1. a-SiO2 with a surface OH coverage of 4.1 per nm², HfCl4 adsorbed on a full inhibitor layer of butyl(dimethylamino)dimethylsilane (bound by SiMe2(nBu)(NMe2) + H* → SiC6H15* + C2H7N; 2.1 per nm²), 1.45 nm² cell, gas at 10 Pa: transition-state theory on r²SCAN+rVV10 (remark: not checked against measurements; one patch of a glass that a learned potential made; the slab has a lower form; with estimated vibrations) common logarithm of the fraction of sites occupied by the intact molecule at equilibrium at 250 °C, disregarding reactions -5.5